Computed values

Y<sub>2</sub>PtAg (space group No. 225) | r²SCAN | real permittivity ε′ at 633 nm -3.8 | imaginary part of the relative permittivity at 633 nm 3.5
Mg<sub>3</sub>Ag<sub>4</sub>Zn<sub>2</sub> (space group No. 12) | r²SCAN | real permittivity ε′ at 633 nm -3.4 | imaginary part of the relative permittivity at 633 nm 6.8
Mg<sub>6</sub>AgAu<sub>5</sub> (space group No. 65) | r²SCAN | real permittivity ε′ at 633 nm -30 | imaginary part of the relative permittivity at 633 nm 15
CsCl-type YbIn | r²SCAN | real permittivity ε′ at 633 nm 3.2 | imaginary part of the relative permittivity at 633 nm 18
Ti<sub>3</sub>Nb<sub>2</sub>B<sub>6</sub> (space group No. 65) | r²SCAN | real permittivity ε′ at 633 nm 3.3 | imaginary part of the relative permittivity at 633 nm 22
Zr<sub>2</sub>PTe (space group No. 160) | r²SCAN | real permittivity ε′ at 633 nm 0.87 | imaginary part of the relative permittivity at 633 nm 12
ThSiSe (space group I4/mmm) | r²SCAN | real permittivity ε′ at 633 nm 9.0 | imaginary part of the relative permittivity at 633 nm 6.8
Zn<sub>3</sub>Al<sub>2</sub> (space group No. 70) | r²SCAN | real permittivity ε′ at 633 nm -34 | imaginary part of the relative permittivity at 633 nm 57
ZrPd<sub>6</sub>Au<sub>2</sub> (space group No. 136) | r²SCAN | real permittivity ε′ at 633 nm -2.0 | imaginary part of the relative permittivity at 633 nm 24
PdBiSb (space group P4/nmm) | r2SCAN+rVV10 | real permittivity ε′ at 633 nm -8.7 | imaginary part of the relative permittivity at 633 nm 23
Ag<sub>4</sub>Te<sub>2</sub>S (space group No. 12) | r²SCAN | real permittivity ε′ at 633 nm 7.7 | imaginary part of the relative permittivity at 633 nm 12
UAuGa (space group No. 194) | r²SCAN | real permittivity ε′ at 633 nm 1.7 | imaginary part of the relative permittivity at 633 nm 31
Ca<sub>3</sub>Ta<sub>3</sub>VN<sub>8</sub> (space group No. 166) | r²SCAN | real permittivity ε′ at 633 nm 8.0 | imaginary part of the relative permittivity at 633 nm 3.2
YPtCuSi<sub>2</sub> (space group No. 129) | r²SCAN | real permittivity ε′ at 633 nm -0.59 | imaginary part of the relative permittivity at 633 nm 12
PbS (space group No. 221) | r²SCAN | real permittivity ε′ at 633 nm 19 | imaginary part of the relative permittivity at 633 nm 6.1
Pd<sub>8</sub>Al<sub>2</sub>Se (space group No. 12) | r²SCAN | real permittivity ε′ at 633 nm -2.3 | imaginary part of the relative permittivity at 633 nm 19
BaHf<sub>2</sub>CuAs<sub>4</sub> (space group No. 63) | r²SCAN | real permittivity ε′ at 633 nm 7.0 | imaginary part of the relative permittivity at 633 nm 17
TiVSb (space group Pmmn) | r²SCAN | real permittivity ε′ at 633 nm 3.8 | imaginary part of the relative permittivity at 633 nm 23
TiTa<sub>5</sub>Mo<sub>6</sub> (space group No. 71) | r²SCAN | real permittivity ε′ at 633 nm -2.2 | imaginary part of the relative permittivity at 633 nm 16
Ta<sub>3</sub>Rh<sub>2</sub>Ir (space group No. 123) | r²SCAN | real permittivity ε′ at 633 nm 9.6 | imaginary part of the relative permittivity at 633 nm 21
Y<sub>2</sub>Al<sub>3</sub>Ge<sub>2</sub> (space group No. 12) | r²SCAN | real permittivity ε′ at 633 nm 4.3 | imaginary part of the relative permittivity at 633 nm 28
SrLaNi2Sn4 (space group Amm2) | r²SCAN | real permittivity ε′ at 633 nm 2.2 | imaginary part of the relative permittivity at 633 nm 15
YSc<sub>3</sub>Ni<sub>2</sub> (space group No. 26) | r²SCAN | real permittivity ε′ at 633 nm -1.2 | imaginary part of the relative permittivity at 633 nm 18
Y<sub>2</sub>SnGe<sub>2</sub> (space group No. 127) | r²SCAN | real permittivity ε′ at 633 nm -7.6 | imaginary part of the relative permittivity at 633 nm 20